First-principles data

- RuRh<sub>4</sub>Pd<sub>2</sub>Hg<sub>3</sub>Ga<sub>6</sub> (space group Pmmm): r²SCAN energy of formation -0.52 eV/atom